Simulation summary

Crystal; Space group; System; Functional; Remark; Result; measured
AlIn3Sb2As2; P3m1; -; r²SCAN; -; "density 5.233 g/cm³; mean distance to the nearest neighbour 2.645 Å; lattice constant a 4.398 Å; lattice constant c 14.49 Å; mean distance from the Sb site to its 4 nearest neighbours 2.754 Å"; -
InSc2YN; P4/mmm; -; BLYP; -; volume 20.2 Å³ per atom; -
CdGe2O2Cl2; C2/m; -; LDA; -; hole mass (harmonic mean over directions) 1.715 m_e; -
PdRh6Fe; Pmm2; -; GGA-PBEsol; not the ground state; "density 12.00 g/cm³; mean distance to the nearest neighbour 2.648 Å; lattice constant a 2.682 Å; lattice constant b 8.657 Å; lattice constant c 4.646 Å; mean distance from the Rh site to its 12 nearest neighbours 2.673 Å"; -
ZnMg4SeTe4; I-4m2; with the lattice vectors of Cd4ZnSeTe4; GGA-PBEsol; -; "mean distance to the nearest neighbour 2.713 Å; mean distance from the Mg site to its 4 nearest neighbours 2.757 Å"; -
TeO2; C2/c; -; r2SCAN+D3(BJ); -; energy of formation -1.16 eV per atom; TeO2 (P41212): formation enthalpy = -322.6 kJ/mol (298 K)
NiPtBa2O6; Fm-3m; -; GGA-PBEsol; -; energy of formation -1.50 eV per atom; -
SnCa2Sr4GeS8; C2/m; -; r²SCAN; -; mean distance from the S site to its 6 nearest neighbours 2.938 Å; -
HgPbCdMgSe4; I-4; at 6 gigapascals; HSE06; -; volume 27.8 Å³ per atom; -
ZrTeFI; P1; -; rVV10; -; bulk modulus 36 GPa; -
GaV2; Cmcm; -; r2SCAN+D3(BJ)-ATM; -; density of states within about 0.2 eV of the Fermi level 0.675 states/eV per atom; -
Ni3Sb; P63/mmc; at 20 GPa; r²SCAN; -; "lattice constant a 5.082 Å; lattice constant c 4.120 Å; density 10.74 g/cm³; mean distance to the nearest neighbour 2.493 Å; shortest distance from Sb to its first shell of neighbours 2.541 Å; longest distance from Sb to its first shell of neighbours 2.550 Å"; -
Ag7Ga2; P-3m1; +2% uniaxial strain along [0001]; r²SCAN; -; "lattice constant a 4.549 Å; lattice constant c 8.635 Å; density 9.600 g/cm³; mean distance to the nearest neighbour 2.753 Å; shortest distance from Ag to its first shell of neighbours 2.700 Å; longest distance from Ag to its first shell of neighbours 3.428 Å"; -
HfO; P-62m; -; r²SCAN; -; volume 12.4 Å³ per atom; -
CsNaCd2Sb2; P-3m1; -; GGA-PBEsol; -; volume 31.5 Å³ per atom; -
C4S6; P2_1/c; at 1.5 gigapascals; LDA; -; mean electron mass 0.99 electron masses; -